Computed values

- EuPtSb (F-43m): DFT (r2SCAN) calculated energy gap 0.0 eV
- CsICl (I4/mmm): DFT (r2SCAN) calculated energy gap 2.4 eV
- alpha-hafnium nitride iodide: r2SCAN+D4 calculated energy gap 2.1 eV
- Lu2AuIn (Fm-3m): DFT (r2SCAN) calculated energy gap 0.0 eV
- Ta4ReRu3 (Im-3m): DFT (PBE) calculated energy gap 0.0 eV
- La3Ni7B2 (R-3m): DFT (r2SCAN) calculated energy gap 0.0 eV
- Bi2Sn3I6 (R-3m): hybrid DFT (HSE06) calculated energy gap 0.6 eV
- CsTlCd2Cl6 (P-6m2): DFT (r2SCAN) calculated energy gap 4.2 eV